DFT results

Calculations on Na2Re3S6 [C2/c] with r²SCAN yield a hole effective mass mh* at 15° from [100] of 1.4 m₀, a m*h,b of 3.2 m₀ and an effective mass of holes at 15° to the ab-plane normal of 4.0 m₀.

Calculations on BaVN3 [Cmcm] with r²SCAN yield a plasma frequency of 0.99 eV, a √⟨v_F²⟩ of 2.20 ×10⁵ m/s, an electrical resistivity times electron MFP of 127 ×10⁻¹⁶ Ω m², a smallest intraband plasma frequency of 0.55 eV, a ħω_p (max) of 1.30 eV and a ρλ product along the best axis of 68.2 ×10⁻¹⁶ Ω m².

Calculations on Na4LaCe3S8 [R-3m] with r²SCAN yield a mean atomic volume of 25.1 Å^3/atom.

With r²SCAN, we obtain for TaCo [R-3m] a mean net atomic charge of Ta from Bader analysis of 0.68 e and a mean net atomic charge of Co from Bader analysis of -0.68 e.

Calculations on CaPd9Sn2 [P4/mmm] with r²SCAN yield a calcium 3d density of states at the Fermi energy per eV per calcium atom of 0.19, a palladium 4d density of states at the Fermi energy per eV per palladium atom of 0.46, a tin 5s density of states at the Fermi energy per eV per tin atom of 0.075 and a tin 5p density of states at the Fermi energy per eV per tin atom of 0.16.

With r2SCAN+rVV10, we obtain for Cs3Ca2PaSe6 [C2/m] an electron DOS effective mass of 23 m₀, an effective density of states in the conduction band at 300 K of 2.7e+21 cm⁻³, an energy separation between the two lowest conduction bands of 0.16 eV, an effective mass of holes of 2.6 m₀, a hole DOS effective mass of 4.2 m₀ and an effective density of states in the valence band at 300 K of 2.2e+20 cm⁻³.

Calculations on Ca2YGaTe5 [Cmc21] with r2SCAN+rVV10 yield a mean atoms-in-molecules (AIM) basin volume for Ca of 15.6 Å³, a mean atoms-in-molecules (AIM) basin volume for Y of 16.2 Å³, a mean atoms-in-molecules (AIM) basin volume for Ga of 17.1 Å³ and a mean atoms-in-molecules (AIM) basin volume for Te of 42.9 Å³.

Calculations on YbPdGe2 [Immm] with r²SCAN yield an optical dielectric constant (real part, 633 nm) of -2.5 and an imaginary part of the dielectric constant at a wavelength of 633 nm of 18.